1. Mo2Co (Fm-3m), at 1.5 GPa: LDA (VWN) density of states within about 0.2 eV of the Fermi level 1.239 states/eV per atom, mean Fermi velocity 3.472 10⁵ m/s
2. Ni₄SiGe₃ (Pm), +2% uniaxial strain parallel to [010]: PBEsol density of states within about 0.2 eV of the Fermi level 0.289 states/eV per atom, uniaxial stress, positive in tension 2.088 GPa
3. MoAl (Cmmm), +1.5% uniaxial strain along [100]: r2SCAN density of states within about 0.2 eV of the Fermi level 0.550 states/eV per atom, uniaxial stress, positive in tension 2.853 GPa
4. ZnPb₃S₂Te₂ (P4/mmm): PBE density of states within about 0.2 eV of the Fermi level 0.258 states/eV per atom
5. SnGe (P3m1): LDA density of states within about 0.2 eV of the Fermi level 0.512 states/eV per atom, mean Fermi velocity 10.14 10⁵ m/s
6. VLi₄H₄ (I4/m): LDA (remark: not the ground state) density of states within about 0.2 eV of the Fermi level 0.106 states/eV per atom, spin polarisation near the Fermi level -86.69 %, largest spin moment on one atom 2.205 μB
7. Nb₂TaZrN₄ (P3m1): LDA density of states within about 0.2 eV of the Fermi level 0.200 states/eV per atom
8. rock-salt SiC: PBE+D3(BJ) density of states within about 0.2 eV of the Fermi level 0.132 states/eV per atom
9. rock-salt TiS: r2SCAN density of states within about 0.2 eV of the Fermi level 0.989 states/eV per atom, mean Fermi velocity 5.511 10⁵ m/s
10. rhombohedral Sb (R3̄m), +2% uniaxial strain parallel to [112̄0]: PBE (remark: doubtful: the average over energy may be far from the value at the Fermi level itself, and can even change the other way) density of states within about 0.2 eV of the Fermi level 0.064 states/eV per atom
11. NbTiHfN₃ (P3m1): PBEsol density of states within about 0.2 eV of the Fermi level 0.388 states/eV per atom
12. NbSiC₂ (P3m1): PBE density of states within about 0.2 eV of the Fermi level 0.250 states/eV per atom, shear modulus (Hill average) 74.61 GPa, Young's modulus (Hill average) 198.4 GPa, elastic constant C11 338.6 GPa, elastic constant C12 100.6 GPa, elastic constant C13 125.0 GPa
13. SnPd₃ (Pmmn), +1.6% equibiaxial strain in (100), other strain components zero: PBEsol density of states within about 0.2 eV of the Fermi level 0.394 states/eV per atom, energy relative to the unstrained cell 9.633 meV/atom, mean in-plane stress, positive in tension 5.909 GPa
14. W₂NbCN₂ (P6̄m2): LDA density of states within about 0.2 eV of the Fermi level 0.286 states/eV per atom
15. CoSb₂ (Pnnm): r2SCAN density of states within about 0.2 eV of the Fermi level 0.270 states/eV per atom
16. Sn₂TiS₃Se₃ (P3m1): LDA density of states within about 0.2 eV of the Fermi level 0.103 states/eV per atom